Calculated properties

Crystal & Space group & Case & Functional & Magnetic moment [μB/atom] \\
\hline
SbVSe4 & P-6m2 & +2% biaxial strain in the (0001) plane & rSCAN & 0.2 \\